Calculated properties

Within ωB97M-V//ωB97X-D3(BJ), gaseous InCl(OEt) (name: chloro(ethoxo)indium) (remark: the ion is at best metastable) is found to have a ΔE for cation relaxation from the neutral equilibrium structure of -1.06 eV.
Within ωB97M-V//ωB97X-D3(BJ), gaseous Sb(vinyl) (name: vinylantimony) is found to have a ΔE for cation relaxation from the neutral equilibrium structure of -0.05 eV and an energy change of the anion on relaxation from the neutral geometry of -0.04 eV.
Within ωB97M-V//ωB97X-D3(BJ), gaseous Al(EtCp)Me2 (name: (ethylcyclopentadienyl)dimethylaluminium) is found to have a ΔE for cation relaxation from the neutral equilibrium structure of -0.31 eV.
gaseous Ru(OAc) (name: (acetato)ruthenium) was studied in ωB97M-V//ωB97X-D3(BJ), where its ΔE for cation relaxation from the neutral equilibrium structure equals -0.58 eV.